DFT results

We ran r²SCAN on the (100) face of rutile (titanium dioxide) (d_slab = 6.9 Å) and found that its electron affinity is 5.65 eV. Measurements on TiO2 (rutile, P42/mnm) find an electron affinity of 4 eV (single crystal, derived from Au barrier height, assuming effective mass 9 m0, Au Schottky barrier).

We ran HSE06@PBE on the (110) face of SnSeS (Imma) (d_slab = 13.5 Å) and found that its electron affinity is 5.21 eV.

When the (11-20) face of rhombohedral cesium germanium chloride (R3m) (d_slab = 3.9 Å) is calculated with r²SCAN, the electron affinity is 1.99 eV.

We ran PBEsol on the (110) surface of KNaH2 (P4/mmm) (12.8 Å film) and found that its electron affinity is 1.14 eV.